DFT results

At the HSE06 (partly with r2SCAN force constants) + T-matrix and Boltzmann transport level, cadmium substituting for carbon in 4H-carborundum (P63mc) (4H structure, hexagonal C lattice site, charge-neutral, spin moment 2 μ_B per defect, 1×10²⁰ defects per cm³, orientation-averaged) (remark: the same calculation in r2SCAN missed its lab check; leaves out scattering by the defect's spin or reorientation; from a small supercell, whose images affect the defect strongly) shows a phonon thermal conductivity at 300 K with mean free paths limited to 20 nm by boundary scattering of 22.8 W/mK, a phonon thermal conductivity at 300 K with mean free paths limited to 100 nm by boundary scattering of 44.3 W/mK and a phonon thermal conductivity at 300 K with mean free paths limited to 1000 nm by boundary scattering of 67.2 W/mK.
At the r2SCAN + T-matrix and Boltzmann transport level, zinc substituting for silicon in β-trisilicon tetranitride (defect conc. 1E20/cm³, zero charge, 2 unpaired e⁻, directional avg.) (remark: this method missed its lab check; leaves out scattering by the defect's spin or reorientation; may not be converged in the phonon mesh; this method makes the pure crystal's conductivity far too high; the force constants are rough; sensitive to a small gap between the defect's levels) shows a phonon thermal conductivity at 300 K with mean free paths limited to 20 nm by boundary scattering of 15.5 W/mK, a phonon thermal conductivity at 300 K with mean free paths limited to 100 nm by boundary scattering of 26.0 W/mK and a phonon thermal conductivity at 300 K with mean free paths limited to 1000 nm by boundary scattering of 40.6 W/mK.